{"compound": "pristine copper (111) substrate", "system": "C atom (in a molecule with no bond to the surface; bonded to H and 2 C; one of 2 alike) of intact adsorbed pyrrole, surface concentration Γ = 1.14 nm⁻²", "method": "r2SCAN ΔSCF on r2SCAN+rVV10 geometries", "remark": "not checked against measurements; a charge-transfer final state, so the main line may lie higher", "core-level C 1s binding-energy shift (relative to C bonded to H and 2 C in gaseous pyrrole, after adding the adsorbate-free surface's work function) [eV]": -0.43, "final-state (screening) part of the C 1s shift (relative to C bonded to H and 2 C in gaseous pyrrole, after adding the adsorbate-free surface's work function) [eV]": -2.56}
{"compound": "bare CoSi2(111), ending in a Si-Co-Si trilayer", "system": "C atom (bonded to O and Co; one of 7 alike) of intact adsorbed Co2(CO)8, coverage 0.91 per nm²", "method": "PBEsol ΔSCF on r2SCAN+rVV10 geometries", "remark": "not checked against measurements; at best metastable, as a reacted form is lower", "core-level C 1s binding-energy shift (relative to C bonded to O and Co in gaseous Co2(CO)8, a mean over 6 such atoms, after adding the adsorbate-free surface's work function) [eV]": -1.87}
{"compound": "pristine ruthenium (0001) substrate", "system": "C atom (bonded to 3 H and Zn; one of 2 alike) of intact adsorbed ZnMe2, surface concentration Γ = 0.99 nm⁻²", "method": "PBEsol ΔSCF on r2SCAN+rVV10 geometries", "remark": "not checked against measurements; at best metastable, as a reacted form is lower", "ΔBE(C 1s) + Φ(adsorbate-free surface), relative to C coordinated to 3 H and one Zn in gaseous ZnMe2 [eV]": -1.21}
{"compound": "gaseous carbonyl fluoride (COF2)", "system": "C atom (bonded to O and 2 F), in the isolated-molecule limit", "method": "CCSD(T) with a fixed core hole on r2SCAN+rVV10 geometries", "C 1s binding energy shift relative to C bonded to 4 H in gas-phase CH4 [eV]": 8.85}